Compound; Symmetry; Method; Remark; Energy of mixing from Hg2SeTe and Hg2STe in the I-42d structure [meV/atom]
monoclinic Hg₄SeSTe₂; C2; LAK; doubtful: it includes the strain energy of another functional's geometry; 0.816